{"compound": "an extra Si atom in amorphous Ta39Al14N47", "system": "relaxed from the largest voids, mean over sites", "method": "r²SCAN", "remark": "this method missed its lab check; a learned potential made the glass; some hops end in hardly any well; single hops understate the barrier to diffusion", "lowest single-hop migration barrier [eV]": 1.24, "solution energy at the saddle point of the lowest-barrier hop, relative to bulk Si [eV]": 2.92}
{"compound": "amorphous W39Si23N38 with one added Sb atom", "system": "relaxation started from the biggest holes in the network, averaged over sites", "method": "RPBE on r2SCAN geometries", "remark": "the same calculation in r2SCAN missed its lab check; a learned potential made the glass; the glass settled further at some sites; single hops understate the barrier to diffusion", "lowest single-hop migration barrier [eV]": 1.92, "solution energy at the saddle point of the lowest-barrier hop, relative to bulk Sb [eV]": 3.36}
{"compound": "amorphous MoN with one added K atom", "system": "relaxation started from the biggest holes in the network, averaged over sites", "method": "RPBE on r2SCAN geometries", "remark": "the same calculation in r2SCAN missed its lab check; a learned potential made the glass; other atoms move most in some hops; the glass settled further at some sites; single hops understate the barrier to diffusion", "lowest single-hop migration barrier [eV]": 1.55}
{"compound": "amorphous Ru50Zr50 with one added Be atom", "system": "relaxation started from the biggest holes in the network, averaged over sites", "method": "r²SCAN", "remark": "this method missed its lab check; a learned potential made the glass; some hops end in hardly any well; single hops understate the barrier to diffusion", "lowest single-hop migration barrier [eV]": 1.14}
{"compound": "amorphous Ta40W35Si25 with one added Nb atom", "system": "relaxation started from the biggest holes in the network, averaged over sites", "method": "PBEsol on r2SCAN geometries", "remark": "the same calculation in r2SCAN missed its lab check; a learned potential made the glass; some hops don't start from their lowest state; the glass settled further at some sites; single hops understate the barrier to diffusion", "lowest single-hop migration barrier [eV]": 1.93, "solution energy at the saddle point of the lowest-barrier hop, relative to bulk Nb [eV]": 3.14}
{"compound": "amorphous Mo2C with one added Sn atom", "system": "relaxation started from the biggest holes in the network, averaged over sites", "method": "PBEsol on r2SCAN geometries", "remark": "the same calculation in r2SCAN missed its lab check; a learned potential made the glass; single hops understate the barrier to diffusion", "lowest single-hop migration barrier [eV]": 1.98, "solution energy at the saddle point of the lowest-barrier hop, relative to bulk Sn [eV]": 3.97}
{"compound": "an extra Ag atom in amorphous TiB2", "system": "relaxed from the largest voids, mean over sites", "method": "PBEsol on r2SCAN geometries", "remark": "the same calculation in r2SCAN missed its lab check; a learned potential made the glass; the glass settled further at some sites; other atoms move most in some hops; single hops understate the barrier to diffusion", "lowest single-hop migration barrier [eV]": 2.86, "solution energy at the saddle point of the lowest-barrier hop, relative to bulk Ag [eV]": 3.89}
{"compound": "an extra Hf atom in amorphous Ti35Al15N50", "system": "relaxed from the largest voids, mean over sites", "method": "PBEsol on r2SCAN geometries", "remark": "the same calculation in r2SCAN missed its lab check; a learned potential made the glass; other atoms move most in some hops; single hops understate the barrier to diffusion", "lowest single-hop migration barrier [eV]": 1.90}
{"compound": "an extra Si atom in amorphous Ru46W28N26", "system": "relaxed from the largest voids, mean over sites", "method": "RPBE on r2SCAN geometries", "remark": "the same calculation in r2SCAN missed its lab check; a learned potential made the glass; the glass settled further at some sites; single hops understate the barrier to diffusion", "lowest single-hop migration barrier [eV]": 1.23, "solution energy at the saddle point of the lowest-barrier hop, relative to bulk Si [eV]": 0.79}
{"compound": "an extra Be atom in amorphous ZrB2", "system": "relaxed from the largest voids, mean over sites", "method": "RPBE on r2SCAN geometries", "remark": "the same calculation in r2SCAN missed its lab check; a learned potential made the glass; single hops understate the barrier to diffusion", "lowest single-hop migration barrier [eV]": 1.45, "solution energy at the saddle point of the lowest-barrier hop, relative to bulk Be [eV]": 1.14}
{"compound": "amorphous Mo2C with one added Y atom", "system": "relaxation started from the biggest holes in the network, averaged over sites", "method": "PBEsol on r2SCAN geometries", "remark": "the same calculation in r2SCAN missed its lab check; a learned potential made the glass; single hops understate the barrier to diffusion", "lowest single-hop migration barrier [eV]": 4.55, "solution energy at the saddle point of the lowest-barrier hop, relative to bulk Y [eV]": 5.40}
{"compound": "amorphous WSi2 with one added Zn atom", "system": "relaxation started from the biggest holes in the network, averaged over sites", "method": "r²SCAN", "remark": "this method missed its lab check; a learned potential made the glass; some hops end in hardly any well; the glass settled further at some sites; other atoms move most in some hops; single hops understate the barrier to diffusion", "lowest single-hop migration barrier [eV]": 0.99, "solution energy at the saddle point of the lowest-barrier hop, relative to bulk Zn [eV]": 1.22}
{"compound": "an extra Ag atom in amorphous Ni60Nb40", "system": "relaxed from the largest voids, mean over sites", "method": "RPBE on r2SCAN geometries", "remark": "the same calculation in r2SCAN missed its lab check; a learned potential made the glass; other atoms move most in some hops; single hops understate the barrier to diffusion", "lowest single-hop migration barrier [eV]": 1.63}
{"compound": "an extra Sb atom in amorphous Ti38B25N37", "system": "relaxed from the largest voids, mean over sites", "method": "PBEsol on r2SCAN geometries", "remark": "the same calculation in r2SCAN missed its lab check; a learned potential made the glass; some hops don't start from their lowest state; single hops understate the barrier to diffusion", "lowest single-hop migration barrier [eV]": 1.60, "solution energy at the saddle point of the lowest-barrier hop, relative to bulk Sb [eV]": 3.19}
{"compound": "amorphous W2C with one added Li atom", "system": "relaxation started from the biggest holes in the network, averaged over sites", "method": "RPBE on r2SCAN geometries", "remark": "the same calculation in r2SCAN missed its lab check; a learned potential made the glass; the glass settled further at some sites; other atoms move most in some hops; single hops understate the barrier to diffusion", "lowest single-hop migration barrier [eV]": 2.55, "solution energy at the saddle point of the lowest-barrier hop, relative to bulk Li [eV]": 2.53}